Computed values

compound & space group & case & theory & result \\
\hline
In3 S2 Se2 & R3m, no. 160 & - & vdW-DF2 & density of states within about 0.4 eV of the Fermi energy 0.336 states/eV per atom \\
CaCu3Se3 & R-3 & - & vdW-DF2 & density of states within about 0.4 eV of the Fermi energy 0.617 states/eV per atom \\
Ge1 Ni2 & P6$_{3}$/mmc, no. 194 & - & optB86b-vdW+SOC & density of states within about 0.4 eV of the Fermi energy 0.572 states/eV per atom \\
Nb5 Si3 & Fmmm, no. 69 & substitutional As on the Si site (AsSi) (9-fold site), 1 in 12 & HSE06 & density of states within about 0.4 eV of the Fermi energy 0.355 states/eV per atom \\
C3 Ge2 Si3 & Pm, no. 6 & - & PBEsol & density of states within about 0.4 eV of the Fermi energy 0.172 states/eV per atom \\
Ag1 Cu8 In3 & Cm, no. 8 & - & HSE06 & density of states within about 0.4 eV of the Fermi energy 0.309 states/eV per atom \\
Fe1 Ga1 Mn1 Ni1 & F$\bar{4}$3m, no. 216 & substitutional Al on the Ga site (AlGa), 1 in 8 & PBEsol & density of states within about 0.4 eV of the Fermi energy 0.740 states/eV per atom; near-E$_{F}$ spin polarization 55.26 %; net spin magnetic moment per cell 32.05 μ_B; largest on-site spin moment 2.779 μ_B \\
B4 Fe1 Mo3 & Pm, no. 6 & - & BEEF-vdW & density of states within about 0.4 eV of the Fermi energy 0.623 states/eV per atom; near-E$_{F}$ spin polarization -7.83 %; largest on-site spin moment 1.581 μ_B \\
S2 Se2 Sn1 W1 & - & atomically thin sheet & PBEsol & density of states within about 0.4 eV of the Fermi energy 0.331 states/eV per atom \\
antiperovskite Y$_{3}$SnC & - & substitutional Cd on the Sn site (CdSn), 1 in 8 & LDA & density of states within about 0.4 eV of the Fermi energy 0.397 states/eV per atom \\
Mg11 Pt1 Sr1 & C2/m, no. 12 & substitutional La on the Sr site (LaSr), 1 in 4 & HSEsol & density of states within about 0.4 eV of the Fermi energy 0.426 states/eV per atom \\
Au1 In2 Na3 & Fd$\bar{3}$m, no. 227 & neutral In self-interstitial (In$_{i}$), 24-atom cell & r2SCAN & density of states within about 0.4 eV of the Fermi energy 0.318 states/eV per atom \\
HfWMo2Si8 & Cmmm & - & BLYP & density of states within about 0.4 eV of the Fermi energy 0.225 states/eV per atom \\
Ag2 Mg3 Rh1 & P4/mmm, no. 123 & substitutional In on the Mg site (InMg) (13-fold site), 1 in 12 & r2SCAN+rVV10 & density of states within about 0.4 eV of the Fermi energy 0.272 states/eV per atom \\
Ba2 La1 O7 Ti2 & I4/mmm, no. 139 & - & PBEsol & density of states within about 0.4 eV of the Fermi energy 0.302 states/eV per atom \\
rock-salt TaC & Fm-3m & Re substituting for Ta, 1 in 16 & PBEsol & density of states within about 0.4 eV of the Fermi energy 0.325 states/eV per atom \\
Nb7 Pt1 & R$\bar{3}$m, no. 166 & - & r2SCAN-L & density of states within about 0.4 eV of the Fermi energy 0.844 states/eV per atom \\
Nb3 Si4 Ti3 & Amm2, no. 38 & - & HSE06 & density of states within about 0.4 eV of the Fermi energy 0.259 states/eV per atom \\
La2Y2Zn3Ga & R3m & - & r2SCAN+SOC & density of states within about 0.4 eV of the Fermi energy 0.841 states/eV per atom \\
Au1 Ge1 La1 & P$\bar{6}$m2, no. 187 & - & r2SCAN & density of states within about 0.4 eV of the Fermi energy 0.554 states/eV per atom \\
C11b Ti$_{2}$Pd & - & substitutional W on the Pd site (WPd), 20% W & PBEsol & density of states within about 0.4 eV of the Fermi energy 0.939 states/eV per atom \\
Ir8 Y3 Zr1 & Cm, no. 8 & substitutional Hf on the Y site (HfY) (next to 12 Ir, 1 Y and 3 Zr), 1 in 9 & PBEsol & density of states within about 0.4 eV of the Fermi energy 0.758 states/eV per atom \\
Sc4CSe3 & Cmmm & - & LDA & density of states within about 0.4 eV of the Fermi energy 0.353 states/eV per atom \\
RhPd6Ni & P4/mmm & - & r2SCAN & density of states within about 0.4 eV of the Fermi energy 1.158 states/eV per atom; near-E$_{F}$ spin polarization -50.87 %; largest on-site spin moment 1.211 μ_B \\